First-principles data

AuCa₂Pd in #11, (010) surface, 4.5 Å slab
functional: DFT-r2SCAN
surface energy γ: 0.88 J/m2

O₃ScV in #148, (101̄1) surface, 8.5 Å slab
functional: DFT-r2SCAN
surface energy γ: 1.88 J/m2

SrSnS2 in Cm, (010) surface, 5.9 Å film
functional: MS2
remark: doubtful: it includes the strain energy of another functional's geometry
surface energy γ: 0.23 J/m2

GeVZr in #139, (001) surface, 14.4 Å slab
functional: DFT (LDA)
remark: doubtful: it includes the strain energy of another functional's geometry
surface energy γ: 1.86 J/m2

Mg2RhSi in P63/mmc, (10-10) surface, 10.8 Å film
functional: HISS
remark: doubtful: it includes the strain energy of another functional's geometry
surface energy γ: 1.73 J/m2

Ge₂TiZr₂ in #127, (101) surface, 11.6 Å slab
functional: OFR2
remark: doubtful: it includes the strain energy of another functional's geometry
surface energy γ: 2.15 J/m2

double perovskite Ca₂FeO₆Re, (010) surface, 8.3 Å slab
functional: PET-OMat-S (machine-learned potential)
surface energy γ: 1.00 J/m2

Hg₂MgTe₃ in #9, (010) surface, 20.6 Å slab
functional: DFT-r2SCAN
surface energy γ: 0.26 J/m2

CN₃Ti₆ in #11, (100) surface, 8.0 Å slab
functional: DFT-r2SCAN
surface energy γ: 2.58 J/m2

B₂CY in #55, (100) surface, 6.7 Å slab
functional: DFT (LDA)
remark: doubtful: it includes the strain energy of another functional's geometry
surface energy γ: 2.92 J/m2

Co5Ni in P-62m, (10-10) surface, 7.4 Å film
functional: r2SCAN+rVV10
surface energy γ: 2.91 J/m2

InLaNi₂ in #166, (112̄0) surface, 8.8 Å slab
functional: DFT-r2SCAN
surface energy γ: 1.20 J/m2